r2SCAN+rVV10 gives a t-ZrO2 (101) slab in vacuum (P42/nmc, 6 cation layers) (1 Nb on Zr sites and 1 N on O sites per 45 Å² cell, second cation layer from the surface, unterminated, Miller indices referred to a 3.6 × 3.6 × 5.2 Å cell) (remark: not checked against measurements) an ECN_av(Nb) of 4.3, an average Nb bond length of 1.949 Å, a mean net atomic charge of Nb from Bader analysis of 2.72 e, a mean number of cations bound to N of 4, an average N bond length of 2.170 Å and a mean net atomic charge of N from Bader analysis of -1.54 e.